First-principles data

With r²SCAN on r²SCAN+rVV10 geometries, we obtain for the reaction Si-C + H2 → Si-H + H-C of one molecule with one Si-C bond in amorphous SiBCN with 8% H (modelled as Si28B24N54C8H10) (at one 1.96 Å bond picked as typical, with the attacked Si bonded to 3 N and 1 C, and the leaving C to 1 B and 3 Si at angles of 80°, 108° and 134° to the bond) (remark: the same calculation in r2SCAN+rVV10 missed its lab check on reaction energies; the glass is a bond-switching model; other bonds change too; this glass's gap and easiest reactions may be those of defects) a reaction energy relative to the gas-phase molecule and the pristine glass (negative = exothermic) of 0.74 eV. Calculations on CH3OH(ads) on NiSi2(111) with Si termination with detailed balance with unit sticking on optB88-vdW//rev-vdW-DF2 (remark: the same calculation in rev-vdW-DF2 missed its lab check on binding energies) yield a lg(k_des/s⁻¹) at T = 200 °C of 11.5, a lg(k_des/s⁻¹) at T = 300 °C of 12.2 and a lg(k_des/s⁻¹) at T = 400 °C of 12.7. With DFT (r2SCAN), we obtain for an O atom (bonded to 1 Ga and 2 Zn; 3.30 Å from the defect) at interstitial H (charge -1; as H on metal; nearest metals Zn at 1.6 Å, In at 2.1 Å, Zn at 2.8 Å, In at 3.0 Å and Ga at 3.3 Å) in InGaZnO4 with an amorphous structure (remark: not checked against measurements; a learned potential made the glass; usually not the lowest form at this charge; without the cell's charged background, about 0.2 eV higher per unit of positive charge; with the core hole its sign may differ) a ΔEB(O 1s, initial state) with respect to the pristine-film O average of 0.23 eV and an O 1s binding energy shift without final-state effects, relative to the same atom in the absence of the defect of 0.22 eV. With DFT (r2SCAN), we obtain for interstitial H near the interface of amorphous HfO2 on amorphous InGaZnO4 (1.0 Å into the amorphous InGaZnO4 from interface 2, bonded to 1 O at charge +1, bonded to 1 Hf + 1 In at charge -1, Fermi level at the VBM of amorphous InGaZnO4, against H2 molecules) (remark: one site in one model; not checked against measurements) a formation energy for a defect charge of +1 of -2.80 eV. With HSE06-D3//r²SCAN+rVV10, we obtain for XeF2 adsorbed on H-terminated 4H-SiC(0001), with one H on each top Si atom (coverage 1.02 per nm², reacted: split into Xe (unbound), HF (with H from the surface, unbound) and F (on Si), 2 Xe-F bonds opened) (remark: not checked against measurements; other products may be lower) a reaction energy for chemisorption from the gas, with reaction at the surface (negative = exothermic) of -6.11 eV. Calculations on the etch step (*Ge)3GeH + HBr(g) → (*Ge)3GeBr + H2(g) (HBr replacing H) on H-terminated Ge(111) (one H per surface Ge atom) (supercell cross-section 1.25 nm²) with HSE06-D3(BJ)//r²SCAN+rVV10 (remark: r2SCAN+rVV10 missed its lab check on barriers) yield an Ea (from the adsorbed state) of 1.07 eV, a barrier height relative to the separated reactants of 0.86 eV, a backward barrier from the surface-bound products of 1.86 eV and an effective barrier (largest energy rise from an earlier to a later state along the pathway, including desorption) of 1.07 eV. With HSE06 ΔSCF on r²SCAN+rVV10 geometries, we obtain for a surface O atom (bonded to 3 Zr, and to Si of the adsorbate; 0.7 Å below the adsorbate-free surface's top heavy atom) beside reacted SiH2I2 (split into SiH2 (on O and Zr), I (on Zr) and I (with no bond to the surface)) on hydroxylated (-111) surface of monoclinic ZrO2 with 4.5 bridging OH groups per nm² (0.75 nm⁻² coverage) (remark: its lab check passed, but had no case like this; other products may be lower) an O 1s core ionization energy (relative to the vacuum level of the surface with no adsorbate, calibrated using one experimental peak) of 535.76 eV and a binding energy offset of the oxygen 1s photoemission peak from the substrate's own peak of 1.12 eV. With PBE0-D3(BJ), we obtain for the gas-phase reaction AlMe2(NEtMe) → AlMe(NEtMe) + Me (remark: not checked against measurements) a BDE_298 of 335.2 kJ/mol and an entropy of reaction, ΔS_rxn (T = 298 K, P = 1 bar) of 152 J/(mol K). Calculations on tantalum at an interstitial site in monoclinic HfO2 (P21/c, monoclinic) (total magnetic moment 0 μB for q = +5 and 1 μB for q = +4) with DFT (r2SCAN) (remark: the same atoms are lower as another defect; an unsure charge correction; the host also self-traps holes; such values missed their lab check) yield a PL FWHM (0 K, hole capture, initial charge +4) of 0.49 eV. With ωB97M-V//ωB97X-D3(BJ), we obtain for the gas-phase dissociative ionization e⁻ + Si(vinyl)Cl3 → Si(vinyl)Cl2 + Cl⁺ + 2 e⁻ (remark: not checked against measurements) a thermochemical threshold at 0 K of 17.81 eV. Calculations on the gas-phase reaction Ni(dmap)2 → NiH(dmap) + CH3N(CH3)CH2C(CH3)O (dmap: 1-dimethylamino-2-propoxide) with rev-vdW-DF2//PBE0-D3(BJ) (remark: not checked against measurements; a ground state's spin is unsure) yield a ΔHr(T = 298 K) of 257.9 kJ/mol. Calculations on 1T-TiS2 monolayer, free-standing, with adjacent upper-face and lower-face S vacancies at minimum separation and one Ga atom (TS for passing through the sheet) with r²SCAN+rVV10 yield a sheet deformation energy of 0.57 eV. Calculations on an In atom (neighbours O at 2.13, 2.14, 2.17, 2.19, 2.29 and 2.37 Å; nearest metal In at 3.32 Å; 3.05 Å from the defect) at interstitial H (charge +1; as a hydroxyl; nearest metals Zn at 2.5 Å, In at 2.7 Å, Zn at 2.7 Å, In at 2.8 Å and Zn at 2.8 Å) in amorphous indium gallium zinc oxide with an atomic ratio of In:Ga:Zn = 3:1:1 with HSE06 on r²SCAN geometries (remark: such values missed their lab check, which had only other elements; a learned potential made the glass) yield a ¹¹⁵In quadrupolar coupling constant C_Q of 170 MHz and a η (EFG) of 0.78. Calculations on the gallium vacancy neighboring oxygen at the nitrogen position in wurtzite GaN (charge +1, spin 3/2, about Cs symmetry, nucleus: Ga with 4 N at 1.93 to 1.95 Å, 1.94 Å from the atom with the most spin, mean of 2 alike) with hybrid DFT (HSE06) (remark: a state with opposed spins is lower; the ground state is unsure) yield a CQ(⁶⁹Ga) of 12.4 MHz, a quadrupole asymmetry parameter of 0.08, a Voronoi atomic spin population ρ of -0.005 electrons, a l = 0 projected spin population in the atom's PAW sphere of -0.006 electrons, a p-projected spin magnetization within the atom's PAW sphere of -0.011 electrons and an atomic d spin population ρd (PAW sphere) of 0.009 electrons. Calculations on the B impurity in a Σ13 [001](510) symmetric tilt boundary of BCC Mo (interstitial site, solute coverage 3.95 atoms/nm²) with r²SCAN + Landauer transport (remark: this method missed its lab check on pure metals' clean boundaries; may not be converged) yield a solute contribution to the specific grain boundary resistance of 0.094 fΩ m², a RA of 0.682 fΩ m², a mean reflection coefficient for electrons of 45.7 % and a Landauer conductance per unit area of 0.6703 ×10¹⁵ S/m². With r²SCAN+rVV10, we obtain for a surface Si atom (bonded to 3 Ge, and to C of the adsorbate; 0.4 Å below the adsorbate-free surface's top heavy atom) beside reacted AlMe3 (split into C2H6Al (on Ge and Si) and CH3 (on Si)) on uncovered (100) face of Si0.5Ge0.5, reconstructed into asymmetric dimers with primitive (2×2) periodicity (0.82 nm⁻² coverage) (remark: one random arrangement of the alloy; other products may be lower) a shortest Si-Ge bond distance of 2.39 Å, a distance from Si to its farthest bonded Ge neighbor of 2.44 Å and a substrate–adsorbate bond distance d(Si–C) of 1.88 Å. With scalar-relativistic r²SCAN, we obtain for an isolated O⁰–Co⁰ atom pair (lowest-energy state found, zero impact parameter, as a function of c.m. collision energy) (remark: not checked against measurements; r2SCAN's free Co atom has a configuration that isn't the lowest in CCSD(T)) a r_min at 1 eV of 1.224 Å, a r_min at 3 eV of 1.181 Å, a r_min at 10 eV of 1.081 Å, a r_min at 30 eV of 0.930 Å and a r_min at 100 eV of 0.723 Å. Calculations on the third transition state in the aqueous cleavage of the Al-O bond of [Al(OH)3-OSi(OH)3]⁻ (a cluster model of a silicate of Al) by H3PO4 (3 further explicit waters, etchant at 1 mol/L, a path on which the metal first binds the new group; at this point: Al-O breaks) with B3LYP-D4/C-PCM yield an Al–O_LG distance (LG: leaving group) of 2.655 Å and an imag. freq. (abs. value) of 69 cm⁻¹. With transition-state theory on optB88-vdW//r²SCAN+rVV10, we obtain for tetrakis(dimethylamido)hafnium adsorbed on a full inhibitor layer of 1,2-ethanedithiol (bound by ethanedithiol → C2H4* + 2 S* + H2; 2.0 per nm²), less one molecule per cell, on bare W(110) slab (1.48 nm² supercell, gas pressure 10 Pa) (remark: not checked against measurements; with estimated vibrations) a log₁₀ of the equilibrium fractional surface coverage of the undissociated molecule at 250 °C, reactions excluded of -4.9. Calculations on B on Si's site next to interstitial H in α-quartz SiO2 (P3221) (charge +1, spin 1/2, about C1 symmetry, nucleus: B with 4 O at 1.37 to 1.60 Å, part of the defect, 1.48 Å from the atom with the most spin) with hybrid DFT (HSE06) (remark: HSE06, which gave the structure, may spread the hole too far; in a test radical the isotropic part was over 25% off the all-electron value) yield an isotropic component of the boron-11 hyperfine interaction of -21.3 MHz and a ¹¹B anisotropic hyperfine constant b (A∥ = a + 2b) of -2.60 MHz. With transition-state theory on optB88-vdW//r²SCAN+rVV10, we obtain for the reaction Si-H* + MoOF4 → Si-F* + MoHOF3 on Si(100)-(2×1), with one H on each dimer atom (1.18 nm² cell, gas at 10 Pa) (remark: r2SCAN+rVV10 missed its lab check on sticking probabilities; an electron probably moves on adsorption) a log10(net TOF / s⁻¹) at 150 °C, without competing reactions of -3.7, a log10(net TOF / s⁻¹) at 250 °C, without competing reactions of -2.9, a log10(net TOF / s⁻¹) at 350 °C, without competing reactions of -2.4 and a log10(net TOF / s⁻¹) at 450 °C, without competing reactions of -1.9. With PBEsol + Boltzmann transport with a constant relaxation time, we obtain for YPd2O4 (I41/a, tetragonal) (DFT-r2SCAN optimised crystal structure) (remark: the same calculation in r2SCAN missed its lab check on Hall coefficients for a constant mean free path; the mean Hall coefficient's sign depends on the scattering that is assumed; so anisotropic that a polycrystal's value can lie far from the mean) a weak-field ordinary Hall coefficient at 295 K with the magnetic field along the a axis of -4.18 ×10⁻¹⁰ m³/C, a normal Hall coefficient at 295 K in a weak magnetic field parallel to c (negative for n-type conduction) of 0.235 ×10⁻¹⁰ m³/C and an orientationally averaged weak-field ordinary Hall coefficient at 295 K of -2.71 ×10⁻¹⁰ m³/C. With r²SCAN-D4//ωB97X-D3(BJ), we obtain for the reaction TeOF3(g) → TeOF2(g) + F(g) (remark: not checked against measurements) a dissociation energy at 0 K of 2.07 eV. With r²SCAN-D4/SMD//B3LYP-D4, we obtain for the aqueous cleavage of the Si-Ge bond of Si(OSiH3)3-GeH3 (a cluster model of SiGe under its native oxide) by water (3 additional explicit water molecules, pure water, associative mechanism) (remark: this method missed its lab check; the change with temperature is unreliable; ωB97M-V's barriers for Ge and SiGe are far above those from measured etch rates) a per-bond log10 TST rate (rate in s⁻¹) in water alone at T = 80 °C of -1.7 and a per-bond log10 TST rate (rate in s⁻¹) in water alone at T = 160 °C of -0.5.